Calculated properties

| formula | space group | system | theory | remark | result |
|---|---|---|---|---|---|
| vacancy-ordered double perovskite Cs2SnCl6 | Fm-3m | +1.6% uniaxial strain along [001] | GGA-PBEsol | - | energy relative to the unstrained structure 0.227 meV per atom; σ (uniaxial, tension positive) 0.196 GPa |
| Ag4MnNi3O8 | R-3m | - | PBE+U | - | largest local spin magnetic moment μ_spin 3.300 μ_B |
| GaAlN2 | P3m1 | - | SevenNet-l3i5+D3(BJ) (machine-learned potential) | - | VRH shear modulus G 103.9 GPa; polycrystalline Young's modulus (Hill) 263.9 GPa; single-crystal elastic constant C11 343.8 GPa; single-crystal elastic constant C12 138.2 GPa; single-crystal elastic constant C13 97.67 GPa; single-crystal elastic constant C33 363.6 GPa |
| FeIn2O6Ru | R3 | - | r²SCAN | doubtful | largest local spin magnetic moment μ_spin 4.014 μ_B |
| MgZn | P63/mmc | -1.2% uniaxial strain along [0001] | GGA-PBE | - | length of lattice vector a 5.320 Å; cell length c 8.876 Å; ρ_calc 4.108 g/cm3; mean distance to the closest neighbouring atom 2.782 Å; minimum first-shell distance around Zn 2.573 Å; longest Zn–X distance (X = first-shell neighbor) 2.746 Å |
| AsLiMnO4 | Pnma | -0.5% uniaxial strain along [001] | GGA-PBE | not the ground state | CBM effective mass 0.42 mₑ |
| SSe5Sn3 | R3 | +0.75% biaxial strain in the (0001) plane | PBE+D3 | - | volume per atom 27 Å3/atom |
| GeIn2MgO6 | P-6m2 | - | r²SCAN | - | ρ_calc 5.939 g/cm3; mean distance to the closest neighbouring atom 1.955 Å; length of lattice vector a 3.432 Å; cell length c 11.58 Å; average distance from the Mg site to its 5 nearest neighbors 2.014 Å |
| ScInN2 | P4/mmm | - | MACE-MPA-0 (machine-learned potential) | - | ΔEf -0.8 eV/atom |
| ZrN | P63/mmc | +0.5% uniaxial strain along [0001] | DFT-LDA | doubtful | mean Fermi speed 4.740 10⁵ m/s |
| LuNaO6Ti2 | Amm2 | at 2.5 GPa | WC | doubtful: the k-points may have missed a band edge, or a crossing of bands | CBM effective mass 1.26 mₑ |
| AgIn2Au | Cmmm | - | r²SCAN | - | DOS near EF (about ±0.2 eV) 0.263 states/eV per atom; mean Fermi speed 11.08 10⁵ m/s |
| Hf4C3N | R-3m | +1% biaxial strain in the (0001) plane, other dimensions held | PET-OMAD-S (machine-learned potential) | - | energy relative to the unstrained structure 4.237 meV per atom; average in-plane stress (tensile positive) 5.516 GPa |
| N8Si3Ti3 | P-6 | - | MACE-MPA-0 (machine-learned potential) | - | bulk modulus B0 122 GPa |
| La4N2S3 | Pnnm | - | GGA-PBE | - | ΔEf -1.9 eV/atom |
| CoLi2Mn3O8 | R-3m | +1% uniaxial strain along [11-20] | GGA-PBE | doubtful | DOS near EF (about ±0.4 eV) 0.269 states/eV per atom; spin polarisation near the Fermi level -93.88 % |